DFT results

HSE06 predicts that Al4NPAs2 (Pmm2) has a D(E) averaged from about 0.4 eV below to about 0.4 eV above EF of 0.012 states/eV per atom. mBEEF predicts that Sn at the As position in ScAsS3 (Pnma) (1 of 8 replaced) has a net spin magnetisation per cell of 1 μ_B and a maximum site-projected spin moment of 0.280 μ_B. HSEsol gives the (11-20) surface of RbLiPbCl6 (P312) (9.9 Å film) an ionization energy of 7.6 eV. r2SCAN gives ScTaGa (P4/nmm) an a-axis lattice constant of 3.926 Å, a c of 7.526 Å, a volumetric mass density of 8.466 g/cc, an average nearest-neighbour interatomic distance of 2.806 Å and a smallest interatomic separation of 2.776 Å. vdW-DF3-opt1 gives a neutral native Cd interstitial in Cd4Hg3Te7 (Imm2) (28-atom simulation cell, with respect to the elemental phases) (remark: doubtful: it includes the strain energy of another functional's geometry) a formation energy E_f of 0.7 eV. PBEsol gives W at the Mo position in Ti2MoPd (P4/mmm) (1 of 8 replaced) a D(E) averaged from about 0.4 eV below to about 0.4 eV above EF of 0.748 states/eV per atom. LDA predicts that Ca3GeN (Pm-3m) has a D(E) averaged from about 0.4 eV below to about 0.4 eV above EF of 0.678 states/eV per atom. MACE-MPA-0 (machine-learned potential) predicts that PtGaSi (P4/nmm) has a compression modulus of 112 GPa.